According to HSE06-D3(BJ)//r2SCAN+rVV10 with a CCSD(T) cluster correction, the etch step (*O)3SiCl + HF(g) + H2O(g) → (*O)2SiClF + *OH + H2O(g) (HF breaking the Si-O back bond, with H2O as the proton's relay) on α-cristobalite SiO2(101) surface with 4.9 single silanols/nm² (supercell cross-section 1.63 nm²) (remark: not checked against measurements) has an E(slab with both reactants co-adsorbed) − E(slab) − ΣE(isolated molecules) of -1.20 eV, an energy of reaction for infinitely separated reactants and products of 0.33 eV and a reaction energy from separated reactants to adsorbed products of -0.09 eV.